At the HSE06 level, the Ti_i defect in elemental silicon-I (charge +2, spin 1, about C3v symmetry, nucleus: Si with 4 Si at 2.35 to 2.36 Å, 4.51 Å from the atom with the most spin, mean of 6 alike) shows an integrated spin magnetization in the atom's Voronoi volume of 0.004 electrons and an integrated s spin density inside the atomic PAW sphere of 0.001 electrons.